First-principles data

r²SCAN+rVV10 predicts that B2 RuNb (Pm-3m) has a density of states within about 0.2 eV of the Fermi level of 1.548 states/eV per atom and a mean Fermi velocity of 3.460 10⁵ m/s.

r2SCAN gives monoclinic TiTa₂NbC₄ (#10) (+1.5% biaxial strain in the (001) plane) a density of states within about 0.2 eV of the Fermi level of 0.337 states/eV per atom, an energy relative to the unstrained cell of 9.348 meV/atom and a mean in-plane stress, positive in tension of 9.031 GPa.